## Hf2Zr2N3 (R3m, No. 160)
PET-OMat-S (machine-learned potential) results
remark: without LO-TO splitting
top optical phonon: 531 cm-1

## Sr2CaTi2O7 (I4mm), -0.75% uniaxial strain along [001]
DFT-PBE results
hole mass (harmonic mean over directions): 1.356 m_e
energy relative to the unstrained cell: 0.529 meV/atom
uniaxial stress, positive in tension: -1.613 GPa

## BiAlO3 (R32, No. 155)
MACE-MPA-0 (machine-learned potential) results
remark: without LO-TO splitting
top optical phonon: 610 cm-1

## Ir2Pd2GeSi (P3m1, No. 156), +0.5% biaxial strain in the (10-10) plane
DFT-PBE results
density of states within about 0.2 eV of the Fermi level: 0.541 states/eV per atom
energy relative to the unstrained cell: 0.320 meV/atom
mean in-plane stress, positive in tension: 0.712 GPa

## Hf2SnGeO8 (Immm, No. 71), at 7.5 GPa
DFT-PBEsol results
longest distance from Sn to its first shell of neighbours: 2.084 Å
change in volume: -3.252 %

## AlY6Li (P-6m2)
PET-MAD-S 1.6 (machine-learned potential) results
energy of formation: -0.02 eV/atom

## L12 MnNi3 (Pm-3m, No. 221), +1% biaxial strain in the (111) plane, other dimensions held
DFT-r2SCAN results
density of states at the Fermi level: 0.427 states/eV per atom
mean Fermi velocity: 4.598 10⁵ m/s
spin polarisation near the Fermi level: -26.23 %
largest spin moment on one atom: 3.502 μB
experimental value: unstrained MnNi3 (Pm-3m): ordered moment 3.2 μB (for Mn, ordered alloy)

## Pd4GeTi (P-6m2, No. 187), at 9 GPa
DFT-PBEsol results
lattice constant a: 4.285 Å
lattice constant c: 5.334 Å
density: 10.69 g/cm³
mean distance to the nearest neighbour: 2.525 Å
shortest distance from Ti to its first shell of neighbours: 2.474 Å
longest distance from Ti to its first shell of neighbours: 2.801 Å